First-principles data

rev-vdW-DF2 predicts that a neutral native C interstitial in HfTaNbC3 in P3m1, #156 (supercell of 24 atoms) has a N(E) within ~0.4 eV of E_F of 0.276 states/eV per atom.
DFT (PBE) gives Si2CGe in P3m1 a N(E) within ~0.4 eV of E_F of 0.141 states/eV per atom.